DFT results

Task: estimate the r²SCAN result for the (100) surface of Sr4Nb5O15 [#12].
Answer: E_vac − EF 2.90 eV

Task: estimate the r²SCAN result for the (01-11) surface of ScMo2Re2C4 [#164].
Answer: E_vac − EF 4.22 eV

Q: What does r²SCAN give for the (110) surface of LiFe2Ga4 [#123]?
A: The E_vac − EF is 3.62 eV.

Task: estimate the r²SCAN result for the (110) surface of La2RuN3 [Immm].
Answer: E_vac − EF 3.33 eV

Q: What does r²SCAN give for the (10-17) surface of Y2Co3Ru [#166]?
A: The E_vac − EF is 3.26 eV.

Task: estimate the r²SCAN result for the (010) surface of Hf3Zn11 [#71].
Answer: E_vac − EF 4.25 eV

Task: estimate the r²SCAN result for the (01-12) surface of Mn2Co3 [#166].
Answer: E_vac − EF 3.71 eV

Q: What does r²SCAN give for the (10-10) surface of CaCo2N2 [#164]?
A: The E_vac − EF is 2.36 eV.

Task: estimate the PBEsol result for the (11-1) surface of MoCo [#11].
Answer: E_vac − EF 4.71 eV

Q: What does PBEsol give for the (102) surface of Fe4Be3Si [#140]?
A: The E_vac − EF is 4.68 eV.

Q: What does r²SCAN+rVV10 give for the (10-12) surface of CaAuSb [#194]?
A: The E_vac − EF is 3.65 eV.

Task: estimate the r²SCAN result for the (010) surface of Mo4NH2 [#55].
Answer: E_vac − EF 4.17 eV

Task: estimate the r²SCAN result for the (11-20) surface of Sc3N [P6322].
Answer: E_vac − EF 3.31 eV

Task: estimate the r²SCAN result for the (11-21) surface of Ag3Ni2O6 [#193].
Answer: E_vac − EF 5.82 eV

Q: What does r²SCAN give for the (001) surface of Fe9Si [#88]?
A: The E_vac − EF is 3.73 eV.

Task: estimate the PBEsol result for the (100) surface of Ti3Nb2Fe3Ru2Sb5 [#44].
Answer: E_vac − EF 4.19 eV